Calculated properties

At the r²SCAN level, SrLaAg3 (Cmcm) shows a magnetic moment per atom of 0.09 μB/atom.
According to r²SCAN, RhCo3 (Pmm2, orthorhombic) has a maximum ρλ over the transport axes of 10.7 ×10⁻¹⁶ Ω m² and a spin polarisation of the current of 45 %.